Calculated properties

Crystal; Space group; Functional; Imaginary part of the interband dielectric function at 0.5 eV; Imaginary part of the interband dielectric function at 0.75 eV; Imaginary part of the interband dielectric function at 1 eV; Imaginary part of the interband dielectric function at 1.25 eV; Imaginary part of the interband dielectric function at 1.5 eV; Imaginary part of the interband dielectric function at 2 eV
NiRu2Ir6; C2/m, No. 12; r2SCAN; 299; 171; 96; 66; 53; 39